{"formula": "La2YNi2B2N3", "sg": "I4/mmm", "xc": "r2SCAN+rVV10", "DOS within ~0.2 eV of E_F [states/eV per atom]": 0.444}
{"formula": "NbAlF5", "sg": "C2/m", "xc": "BLYP", "cell volume per atom [Å^3/atom]": 13.9}
{"formula": "Fe2Co3", "case": "slab cut parallel to the (0001) plane, ~10 Å slab cut parallel to {111} of the cubic parent structure, with Mn occupying the outermost Fe sites", "xc": "PBEsol", "remark": "doubtful", "DOS within ~0.2 eV of E_F [states/eV per atom]": 1.637, "DOS spin polarization near E_F [%]": -24.53, "largest on-site spin moment [μ_B]": 1.418}
{"formula": "Ba2LaRuO6", "sg": "P-1", "case": "Lu substituting for Ba, 1 in 6", "xc": "GAM", "remark": "not the ground state; doubtful: differences from other cells or methods may come from unequal k-meshes, smearings or other settings", "largest on-site spin moment [μ_B]": 1.909}
{"formula": "Sc2IrInO8", "sg": "Cmmm", "xc": "MS-PBEl", "DOS within ~0.4 eV of E_F [states/eV per atom]": 0.424}
{"formula": "CSi7(100) slab", "sg": "C2/m", "case": "3.7 Å thick film", "xc": "r²SCAN", "surface energy σ [J/m2]": 0.54}
{"formula": "Pd2Te(001) slab", "sg": "I4/mmm", "case": "4.1 Å thick film", "xc": "vdW-DF3-opt2", "surface energy σ [J/m2]": 1.44}
{"formula": "Hf2S(11-20) slab", "sg": "P63/mmc", "case": "5.0 Å thick film", "xc": "r²SCAN", "DOS within ~0.2 eV of E_F [states/eV per atom]": 1.013}